{"formula": "TlCaCo₂Cl₈", "sg": "P1̄", "xc": "r²SCAN+U+rVV10", "electron density of states mass [m_e]": 9.2, "effective density of conduction states at 300 K [per cm³]": 7e+20, "distance to the next conduction band of its spin [eV]": 2.59, "hole mass [m_e]": 7.3, "hole density of states mass [m_e]": 5.9, "effective density of valence states at 300 K [per cm³]": 3.6e+20}